Pt$_2$NiSn in P4/mmm by WC => density of states within about 0.2 eV of the Fermi level 0.396 states/eV per atom, mean Fermi velocity 2.365 10⁵ m/s